{"compound": "the reaction Ti(N(CH3)2)CpN* → Ti(N(CH3)2)(Cp)* + N* on N/Ti-terminated TiN(100)", "method": "RPBE//rev-vdW-DF2", "activation energy (Ea) relative to the adsorbed reactant state [eV]": 2.78}
{"compound": "reaction of H3O⁺(aq) with the SnO2 model cluster Sn(OH)3-OSn(OH)3 that hydrolyzes the Sn–O bond", "system": "hydrolysis in 1 M etchant with 3 extra explicit solvent waters", "method": "ωB97M-V/SMD//B3LYP-D4", "remark": "this method missed its lab check; includes the metal's uptake of water; the metal may hold too few waters; forms with a further bridge, which can be much lower, were left out", "complexation free energy at 25 °C (reactant complex minus separated reactants) [kJ/mol]": -92.4, "free energy barrier to Sn–O bond breaking measured from the isolated reactants at 25 °C [kJ/mol]": -43.6}
{"compound": "splitting of CH3OH* into CH3* and OH* on the (111) face of iridium with preadsorbed chlorine at 7.8 × 10¹⁴ cm⁻²", "system": "1.03 nm² of surface per periodic cell", "method": "rev-vdW-DF2", "remark": "this method missed its lab check on clean surfaces' barriers; the search may have missed a lower arrangement of the layer; a lower path, on which other bonds change too, may exist", "transition-state energy relative to the gas-phase reactant [eV]": 2.05, "change in apparent activation energy relative to the clean surface, both measured from the gas phase [eV]": 0.60}
{"compound": "the aqueous cleavage of the Si-Br bond of Si(SiH3)3-Br (a cluster model of silicon after a halogen's etch) by HF", "system": "4 further explicit waters, etchant at 1 mol/L, associative path", "method": "PBE0-D3(BJ)/SMD//B3LYP-D4", "remark": "this method missed its lab check; no saddle was found, so a constrained structure stands in for it", "Gibbs free energy change ΔG on going from the separated reactants to the second TS (Si–Br scission) at 25 °C [kJ/mol]": 4.5}
{"compound": "NH2/H-terminated Si(100)-(2×1) (one of each per dimer, all NH2 on the same side of the dimer row)", "system": "band of the umbrella of CH3 bonded to Si (3 modes per cell) at the reacting site after the step N-H* + SiMe3(NMe2) → N-SiMe3* + HNMe2, cell covering 1.2 square nanometres", "method": "PBEsol", "remark": "not checked against measurements; the product may have lower forms", "infrared intensity I⊥ (per cell, field perpendicular to the surface plane) [km/mol]": 1.6}
{"compound": "AbC BcA parallel bilayer, CdI2-type ZnBr2 on ZrSe2", "system": "atomic planes listed from the bottom, A/B/C for anions, layers strained to share one in-plane unit cell", "method": "rev-vdW-DF2", "remark": "not checked against measurements", "dipole potential step (upper vacuum relative to lower vacuum) [mV]": 60.6, "interlayer shear mode frequency in the rigid-layer approximation [1/cm]": 11.8, "rigid-layer breathing mode frequency [1/cm]": 29.7}
{"compound": "[Bi(H2PO4)2(H2O)4]⁺(aq)", "system": "distorted pentagonal pyramidal, singlet, ligand bound by 2 phosphoryl O, protonated at phosphoryl O ×4; ligand, in any protonation state: phosphate", "method": "ωB97M-V/SMD//B3LYP-D4 with no outer waters", "q_IAO(Bi) [e]": 1.86, "mean IAO partial charge per coordinated H2PO4 [e]": -0.65, "average net charge per water ligand from IAO population analysis [e]": 0.11, "max q_IAO(H) [e]": 0.447}
{"compound": "zinc-blende GaP", "system": "H interstitial paired with an O dopant on a P site, charge +2, atom: Ga with 1 O at 2.06 Å and 3 P at 2.32 to 2.38 Å, 2.1 Å from the defect", "method": "HSE06 ΔSCF on r²SCAN geometries", "remark": "such values missed their lab check, which had only other elements; one k-point can split like atoms by about 0.3 eV", "EB(Ga 2p) − EB(Ga 2p, perfect crystal) [eV]": 1.03}
{"compound": "amorphous In-Zn oxide (In:Zn = 1:2)", "system": "Zn atom (bonded to 4 O; 2.35 Å from the defect) at interstitial H (charge -1; as a hydroxyl; nearest metals Zn at 2.2 Å, Zn at 2.4 Å, Zn at 2.5 Å, In at 2.7 Å and In at 2.7 Å)", "method": "HSE06 on r²SCAN geometries", "remark": "such values missed their lab check; a learned potential made the glass; metals trap two of the electrons, and in HSE06 such forms are almost never as stable as charge +1; includes a lasting rearrangement of the glass", "electric quadrupole interaction constant C_Q(⁶⁷Zn) [MHz]": -10.5}
{"compound": "baddeleyite-type HfO2", "system": "Nb dopant on a Hf site paired with a C dopant on an O site, charge 0, spin 1/2, on the O site with 4 Hf at a mean 2.20 Å, about C1 symmetry, nucleus: O with 3 Hf at 2.04 to 2.15 Å, 2.9 Å from the atom with the most spin", "method": "HSE06", "remark": "this charge is never the stable one", "smallest-magnitude principal value of the ¹⁷O hyperfine tensor [MHz]": -4.17, "¹⁷O A-tensor eigenvalue of intermediate magnitude [MHz]": -4.29, "¹⁷O HFC principal value Aii (greatest in magnitude) [MHz]": -16.3, "core-polarisation term of the isotropic ¹⁷O HFCC [MHz]": 3.12}
{"compound": "amorphous In-Zn oxide (In:Zn = 5:1)", "system": "In atom (bonded to 6 O; 3.23 Å from the defect) at an O vacancy (charge +2; the missing O was bonded to 1 In and 2 Zn; nearest metals In at 2.2 Å, Zn at 2.3 Å, Zn at 2.5 Å, In at 3.2 Å and In at 3.7 Å)", "method": "r²SCAN", "remark": "such values missed their lab check, which had only other elements; a learned potential made the glass", "quadrupole coupling constant C_Q of ¹¹⁵In [MHz]": -228, "electric-field-gradient (EFG) asymmetry η": 0.70}
{"compound": "Zn0.67Mg0.33O:Se (wurtzite, 4.17% of anion sites substituted)", "system": "unstressed, disorder represented by a single Zn32Mg16O46Se2 quasirandom cell", "method": "PBEsol", "remark": "the same calculation in r2SCAN+rVV10 missed its lab check", "basal-plane high-frequency permittivity ε∞,11, 3 ∥ c": 4.32, "extraordinary component of the high-frequency dielectric tensor, E ∥ c": 4.43}
{"compound": "fluorine substituting for oxygen in amorphous InGaZnO4 generated with a cooling rate of 3 K/ps", "system": "on the oxygen site formerly bound to gallium at 1.90 Å, zinc at 1.92 and 2.01 Å and indium at 2.30 Å, Fermi energy at the conduction band edge, with respect to ½F2 and ½O2", "method": "HISS", "remark": "a learned potential made the glass; not checked against measurements; one site in one model; includes a lasting rearrangement of the glass", "formation energy in charge state +1 [eV]": -0.08}
{"compound": "AlH3(N(CH3)3) adsorbate on Rh(111) predosed with 11.9 Al per square nanometre", "system": "1.01 nm² of surface per periodic cell", "method": "optB88-vdW//rev-vdW-DF2", "remark": "the same calculation in rev-vdW-DF2 missed its lab check on clean surfaces; it may split as it lands; the search may have missed a lower arrangement of the layer", "adsorption energy relative to that on the clean surface (positive = destabilized) [eV]": 2.18}
{"compound": "HfZrO4", "space_group": "#2", "system": "Mn dopant on a Hf site, chemically ordered alloy, elemental reservoirs (Δμi = 0 for all species)", "method": "rev-vdW-DF2 with HSE06 band edges", "remark": "not checked against measurements", "formation energy (EF = Eg/2) [eV]": 6.43, "ground-state defect charge for EF − EV = Eg/2 [e]": -1}
{"compound": "GaAl3P4", "space_group": "#215", "system": "Au dopant on an Al site, atomically ordered alloy", "method": "r²SCAN with HSE06 band edges", "zero-phonon line for electron capture in charge state 0 [eV]": 1.27, "relaxation energy for electron capture in charge state 0 [eV]": 0.18, "⟨ħω⟩ (e⁻ capture, initial q = 0) [meV]": 35, "HR factor S, lower limit (e⁻ capture, charge state 0)": 5.0, "configuration-coordinate crossing-point barrier for electron capture by the 0 charge state [eV]": 1.70, "PL band width W(300 K) for electron capture by the 0 state [eV]": 0.24}